DFT-r2SCAN run on Co2PdSe4 (No. 12) finished: mean distance from Pd to its 7 nearest neighbours = 2.656 Å, mean distance from Co to its 7 nearest neighbours = 2.478 Å